First-principles data

Task: estimate the r2SCAN meta-GGA result for a (110)-oriented Ni₅Cu surface in P4/mmm, tetragonal (5.2 Å thick film).
Answer: mean nearest-neighbour distance 2.421 Å, slab thickness between the outermost nuclei 3.507 Å and shortest interatomic distance 2.405 Å

Q: What does r2SCAN meta-GGA give for a (112̄0)-oriented Zr₆AlO surface in R3̄, rhombohedral (4.2 Å thick film)?
A: The mean nearest-neighbour distance is 2.306 Å, the slab thickness between the outermost nuclei is 3.112 Å and the shortest interatomic distance is 2.138 Å.

Q: What does r2SCAN+D3(BJ) give for a sheet of HfTaS3Se in Pm (3 layers)?
A: The mean nearest-neighbour distance is 2.503 Å, the vertical distance between the top and bottom atoms is 15.14 Å and the average layer spacing d_avg is 6.012 Å.

Q: What does HSE06 hybrid DFT give for the (100) surface of Rb3AuI2 in I4/mmm (7.6 Å film)?
A: The mean nearest-neighbour distance is 3.612 Å, the slab thickness between the outermost nuclei is 5.196 Å and the shortest interatomic distance is 3.539 Å.

Task: estimate the GGA-PBEsol result for a (001)-oriented CrPd₃Au surface in C2/c, monoclinic (6.8 Å thick film) (remark: not the ground state).
Answer: mean nearest-neighbour distance 2.697 Å, slab thickness between the outermost nuclei 4.691 Å and shortest interatomic distance 2.661 Å

Q: What does r2SCAN meta-GGA give for a (110)-oriented VPd₂Ag surface in P4/mmm, tetragonal (5.9 Å thick film)?
A: The mean nearest-neighbour distance is 2.622 Å, the slab thickness between the outermost nuclei is 4.150 Å and the shortest interatomic distance is 2.504 Å.

Task: estimate the HSE06 hybrid DFT result for the (11-20) surface of In2O3 in R-3 (5.5 Å film).
Answer: mean nearest-neighbour distance 2.063 Å, slab thickness between the outermost nuclei 4.374 Å and shortest interatomic distance 2.002 Å

Task: estimate the r2SCAN meta-GGA result for the (100) surface of Bi2CuO4 in I4/mmm (3.9 Å film).
Answer: mean nearest-neighbour distance 2.020 Å, slab thickness between the outermost nuclei 2.053 Å and shortest interatomic distance 1.838 Å

Task: estimate the GGA-PBEsol result for a (101̄0)-oriented film of YPt₂Sn (about 12 Å thick, with palladium in place of the outermost platinum).
Answer: mean nearest-neighbour distance 2.715 Å, vertical distance between the top and bottom atoms 10.09 Å and first-neighbor distance from a substitutional site to the film's host atoms 2.614 Å

Task: estimate the HSE06 hybrid DFT result for a (112̄0)-oriented Ca₃SeC₃ surface in P6̄m2, hexagonal (8.1 Å thick film).
Answer: mean nearest-neighbour distance 2.024 Å, slab thickness between the outermost nuclei 6.925 Å and shortest interatomic distance 1.316 Å

Task: estimate the HSE06 hybrid DFT result for a (110)-oriented CdZnS₂ surface in Pmn2₁, orthorhombic (13.7 Å thick film).
Answer: mean nearest-neighbour distance 2.358 Å, slab thickness between the outermost nuclei 12.00 Å and shortest interatomic distance 2.217 Å

Task: estimate the r2SCAN meta-GGA result for a (001)-oriented YRuSn₂ surface in Cmcm, orthorhombic (3.7 Å thick film).
Answer: mean nearest-neighbour distance 2.690 Å, slab thickness between the outermost nuclei 3.005 Å and shortest interatomic distance 2.676 Å

Task: estimate the r2SCAN meta-GGA result for the (10-11) surface of RuIr4 in R-3m (7.0 Å film).
Answer: mean nearest-neighbour distance 2.605 Å, slab thickness between the outermost nuclei 6.187 Å and shortest interatomic distance 2.582 Å

Task: estimate the r2SCAN meta-GGA result for a (010)-oriented ZrTiN₂ surface in C2/m, monoclinic (7.8 Å thick film).
Answer: mean nearest-neighbour distance 2.071 Å, slab thickness between the outermost nuclei 6.343 Å and shortest interatomic distance 1.958 Å

Task: estimate the GGA-PBEsol result for a (100)-oriented film of FePt₂Ni (about 9 Å thick, with cobalt in place of the outermost iron).
Answer: mean nearest-neighbour distance 2.555 Å, vertical distance between the top and bottom atoms 7.422 Å and first-neighbor distance from a substitutional site to the film's host atoms 2.511 Å

Q: What does r2SCAN meta-GGA give for the (10-10) surface of ZrFeSb in P63mc (11.2 Å film)?
A: The mean nearest-neighbour distance is 2.668 Å, the slab thickness between the outermost nuclei is 10.28 Å and the shortest interatomic distance is 2.635 Å.